scalar-relativistic r2SCAN predicts that the isolated neutral He–Mg diatomic system (putative electronic ground state) has an E_HOMO at R = 2 Å of -4.31 eV, an E_HOMO at R = 2.2 Å of -4.43 eV, an E_HOMO at R = 2.4 Å of -4.53 eV, an E_HOMO at R = 2.6 Å of -4.61 eV, an E_HOMO at R = 2.8 Å of -4.67 eV and an E_HOMO at R = 3 Å of -4.72 eV.

scalar-relativistic r2SCAN gives the isolated neutral Al–Ca diatomic system (putative electronic ground state) an E_HOMO at R = 0.15 Å of -3.71 eV, an E_HOMO at R = 0.2 Å of -2.60 eV, an E_HOMO at R = 0.25 Å of -2.39 eV, an E_HOMO at R = 0.3 Å of -2.30 eV, an E_HOMO at R = 0.35 Å of -2.11 eV and an E_HOMO at R = 0.4 Å of -5.33 eV.

scalar-relativistic r2SCAN predicts that the isolated neutral He–In diatomic system (putative electronic ground state) has an E_HOMO at R = 0.3 Å of -5.29 eV, an E_HOMO at R = 0.35 Å of -5.24 eV, an E_HOMO at R = 0.4 Å of -5.24 eV, an E_HOMO at R = 0.45 Å of -5.23 eV, an E_HOMO at R = 0.5 Å of -5.21 eV and an E_HOMO at R = 0.6 Å of -5.10 eV.

scalar-relativistic r2SCAN gives the isolated neutral N–Sr diatomic system (putative electronic ground state) an E_HOMO at R = 0.15 Å of -4.40 eV, an E_HOMO at R = 0.2 Å of -4.42 eV, an E_HOMO at R = 0.25 Å of -3.25 eV, an E_HOMO at R = 0.3 Å of -4.38 eV, an E_HOMO at R = 0.35 Å of -4.51 eV and an E_HOMO at R = 0.4 Å of -3.93 eV.

scalar-relativistic r2SCAN gives the isolated neutral H–Fe diatomic system (putative electronic ground state) an E_HOMO at R = 0.25 Å of -3.52 eV, an E_HOMO at R = 0.3 Å of -3.53 eV, an E_HOMO at R = 0.35 Å of -3.47 eV, an E_HOMO at R = 0.4 Å of -3.37 eV, an E_HOMO at R = 0.45 Å of -3.25 eV and an E_HOMO at R = 0.5 Å of -5.18 eV.

scalar-relativistic r2SCAN predicts that the isolated neutral He–Se diatomic system (putative electronic ground state) has an E_HOMO at R = 1.3 Å of -6.46 eV, an E_HOMO at R = 1.4 Å of -6.39 eV, an E_HOMO at R = 1.5 Å of -6.35 eV, an E_HOMO at R = 1.6 Å of -6.33 eV, an E_HOMO at R = 1.8 Å of -5.85 eV and an E_HOMO at R = 2 Å of -5.86 eV.

scalar-relativistic r2SCAN predicts that an isolated pair of neutral Ga and Nb atoms (lowest electronic state found) has an E_HOMO at R = 2.2 Å of -3.82 eV and an E_HOMO at R = 2.4 Å of -3.72 eV.

scalar-relativistic r2SCAN gives an isolated pair of neutral Al and Fe atoms (lowest electronic state found) an E_HOMO at R = 1 Å of -3.50 eV, an E_HOMO at R = 1.1 Å of -2.80 eV, an E_HOMO at R = 1.2 Å of -3.76 eV, an E_HOMO at R = 1.3 Å of -3.93 eV, an E_HOMO at R = 1.4 Å of -4.05 eV and an E_HOMO at R = 1.5 Å of -3.83 eV.

scalar-relativistic r2SCAN predicts that an isolated pair of neutral O and Ge atoms (lowest electronic state found) has an E_HOMO at R = 0.15 Å of -2.00 eV, an E_HOMO at R = 0.2 Å of -2.45 eV, an E_HOMO at R = 0.25 Å of -2.74 eV, an E_HOMO at R = 0.3 Å of -1.96 eV, an E_HOMO at R = 0.35 Å of -3.48 eV and an E_HOMO at R = 0.4 Å of -3.29 eV.

scalar-relativistic r2SCAN predicts that the isolated neutral Mg–Si diatomic system (putative electronic ground state) has an E_HOMO at R = 1.4 Å of -4.66 eV, an E_HOMO at R = 1.5 Å of -4.43 eV, an E_HOMO at R = 1.6 Å of -4.74 eV, an E_HOMO at R = 1.8 Å of -4.88 eV, an E_HOMO at R = 2 Å of -5.05 eV and an E_HOMO at R = 2.2 Å of -4.88 eV.

scalar-relativistic r2SCAN gives the isolated neutral Zn–Ta diatomic system (putative electronic ground state) an E_HOMO at R = 0.35 Å of -5.79 eV, an E_HOMO at R = 0.4 Å of -5.98 eV, an E_HOMO at R = 0.45 Å of -5.24 eV, an E_HOMO at R = 0.5 Å of -4.64 eV, an E_HOMO at R = 0.6 Å of -4.36 eV and an E_HOMO at R = 0.7 Å of -4.58 eV.

scalar-relativistic r2SCAN predicts that the isolated neutral Br–Rb diatomic system (putative electronic ground state) has an E_HOMO at R = 1.3 Å of -2.88 eV, an E_HOMO at R = 1.4 Å of -2.83 eV, an E_HOMO at R = 1.5 Å of -2.88 eV, an E_HOMO at R = 1.6 Å of -2.67 eV, an E_HOMO at R = 1.8 Å of -3.02 eV and an E_HOMO at R = 2 Å of -3.96 eV.